Calculated properties

1. Mg2InGe in P21/m: r2SCAN meta-GGA n(In 5s) per atom summed over filled states 1.4, occupied In 5s band center relative to the Fermi level -5.47 eV, n(In 5p) per atom summed over filled states 2.5, occupied In 5p band center relative to the Fermi level -3.38 eV, n(Ge 4s) per atom summed over filled states 1.6, occupied Ge 4s band center relative to the Fermi level -8.60 eV
2. Cu1 O12 Ru2 Sr6 in C2/m, no. 12: r²SCAN+U enthalpy of formation -2.41 eV atom⁻¹
3. B1 Fe2 Pd6 in Fm3̄m, no. 225: r2SCAN meta-GGA plasma frequency ωp 2.73 eV, root mean square (RMS) electron velocity on the Fermi surface 3.74 ×10⁵ m/s, resistivity–mean free path product (ρλ) 25.9 ×10⁻¹⁶ Ω m²
4. NaBaLaCl6 in P-31c: r²SCAN+rVV10 distance between the nearest sodium and chlorine atoms 2.77 Å, distance between the nearest lanthanum and chlorine atoms 2.79 Å, distance between the nearest barium and chlorine atoms 3.07 Å
5. C₇H₅Br₂NS in P2₁/c, no. 14: r²SCAN+rVV10 mean atoms-in-molecules (AIM) charge on C 0.07 e, mean atoms-in-molecules (AIM) charge on H 0.18 e, mean atoms-in-molecules (AIM) charge on N -1.33 e, mean atoms-in-molecules (AIM) charge on S 0.08 e, mean atoms-in-molecules (AIM) charge on Br -0.05 e
6. Ir5 Mn1 Nb2 in Amm2, no. 38: r2SCAN meta-GGA maximum sphere-projected spin moment 3.47 μ_B
7. copper(I) iodide in P3m1, no. 156: r²SCAN+rVV10 energy separation ΔE to the next valence band 0.00 eV
8. As2 Ba1 Ni1 Ti1 in I4̄m2, no. 119: r2SCAN meta-GGA stiffness coefficient c11 126 GPa, stiffness coefficient c12 42.7 GPa, stiffness coefficient c13 47.2 GPa, stiffness coefficient c33 97.3 GPa, stiffness coefficient c44 31.7 GPa, stiffness coefficient c66 38.4 GPa
9. Ga1 N2 P1 Ti4 in P6̄m2, no. 187: r2SCAN meta-GGA mean atomic volume 12.6 Å^3/atom
10. Ta3Te4Se2 in P3m1: r²SCAN+rVV10 distance between the nearest tantalum and selenium atoms 2.64 Å, distance between the nearest tantalum and tellurium atoms 2.78 Å
11. Ca2 Ga3 Mg1 Pt2 in Cm, no. 8: r2SCAN meta-GGA reflectivity (450 nm) 50 %, reflectivity (550 nm) 49 %, reflectivity (633 nm) 58 %, reflectivity (650 nm) 61 %
12. Cl6 Fr2 Na1 Sc1 in Fm3̄m, no. 225: HSE06 hybrid DFT calculated E_gap 5.56 eV